Compound  Symmetry  Theory  Elastic tensor component C33 [GPa]  Elastic tensor component C44 [GPa]  Poisson's ratio ν_H in the Hill approximation
CuAuSn  I4mm  DFT-HSE06  236.2  36.90  0.402